We ran rVV10 on Nb2MoSe6 (space group No. 12) (remark: without LO-TO splitting) and found that its highest zone-center phonon frequency is 305 cm-1. We ran LDA on a (110)-oriented ZrTi2Fe3 surface (space group No. 123) (8.4 Å film) and found that its net magnetic moment is 0.00 μB/atom. When a neutral Ti self-interstitial in Ti6Sn2O (space group No. 225) (36-atom cell) is calculated with r2SCAN, the density of states within about 0.4 eV of the Fermi level is 0.953 states/eV per atom. We ran GW (G0W0 from PBEsol) on a neutral Li-on-Na antisite in Na2LiRhH6 (space group P-3m1) (60-atom cell) and found that its computed widest gap near the Fermi level is 4.653 eV and its computed gap between filled and empty levels is 4.653 eV. When a neutral Si self-interstitial in Sr2Pt4Al3Si (space group No. 21) (30-atom cell, from the pure elements) is calculated with PET-MAD-S 1.6 (machine-learned potential), the formation energy is 1.74 eV. When the (100) surface of In2GaAl2As5 (space group C2) (18.5 Å film) is calculated with r2SCAN+rVV10, the ionization energy is 4.86 eV. When AgBS2 (space group No. 4) is calculated with LDA, the mean electron effective mass is 1.42 m_e. We ran HSE06 on substitutional Co on the Rh site in Ru5Rh2Al7 (space group No. 10) (1 in 4) and found that its density of states within about 0.4 eV of the Fermi level is 0.396 states/eV per atom. We ran PET-OMat-S (machine-learned potential) on substitutional Al on the Zn site in VMnRuZn (space group No. 216) (1 in 8) and found that its substitution energy is -1.13 eV. When Ca substituting for La in LaCuO3 (space group Ama2) (1 in 8) is calculated with HSE06 (remark: doubtful), the computed widest gap near the Fermi level is 1.863 eV. When a sheet of InPbClI2 (space group No. 63) (3 layers) is calculated with PBEsol, the ionization energy is 5.38 eV. We ran r2SCAN on Y8O5N (space group No. 21) and found that its density is 5.801 g/cm³, its mean distance to the nearest neighbour is 2.389 Å, its lattice constant a is 6.780 Å, its lattice constant b is 10.03 Å, its lattice constant c is 6.780 Å and its mean distance from N to its 6 nearest neighbours is 2.406 Å. We ran HSE06 on a (101)-oriented Mg3Au2In surface (space group No. 123) (9.5 Å film) (remark: doubtful: it includes the strain energy of another functional's geometry) and found that its surface energy is 0.90 J/m2. We ran PBEsol on Mg2Pt4Pd2B (space group No. 139) and found that its elastic constant C33 is 254.7 GPa, its elastic constant C44 is 62.01 GPa, its Poisson's ratio (Hill average) is 0.349, its longitudinal speed of sound in a polycrystal is 4.540 km/s, its transverse speed of sound in a polycrystal is 2.188 km/s and its elastic Debye temperature is 300.9 K. We ran PBEsol on LaNiO3 (space group R-3c) and found that its density of states within about 0.4 eV of the Fermi level is 0.414 states/eV per atom. When MgY2S3 (space group No. 139) is calculated with PBEsol, the volume is 19.6 Å³/atom.